First-principles data

Within MACE-MPA-0 (machine-learned potential), HfCo2Si [P4/mmm] is found to have a formation enthalpy of -0.48 eV per atom. Within PET-MAD-S 1.6 (machine-learned potential), ordered Pb₂CSi₀.₅Ge₀.₅ [Pm, no. 6] (m/n superlattice, m = 2, n = 2) is found to have a formation enthalpy of 1.02 eV per atom.